Formula	System	Method	Remark	Mean phonon-defect scattering rate from the force-constant change alone (2 THz) [ns⁻¹]	Mean phonon-defect scattering rate from the force-constant change alone (3 THz) [ns⁻¹]	Mean phonon-defect scattering rate from the force-constant change alone (4 THz) [ns⁻¹]	Mean phonon-defect scattering rate from the force-constant change alone (6 THz) [ns⁻¹]	Mean phonon-defect scattering rate from the force-constant change alone (8 THz) [ns⁻¹]	Mean phonon-defect scattering rate from the force-constant change alone (12 THz) [ns⁻¹]
4H-silicon carbide	zinc replacing carbon (Zn_C), polytype 4H, h site of the C sublattice, defect charge -1, spin moment 1 μB, 1×10²⁰ defects per cm³, excluding scattering by free carriers	HSE06 (partly with r2SCAN force constants) + T-matrix and Boltzmann transport	the same calculation in r2SCAN missed its lab check on dopants that give free carriers; the defect's scattering is probably a little low; leaves out scattering by the defect's spin or reorientation; rough, as its electronic state depends on the k-points	7.9	140	300	180	240	150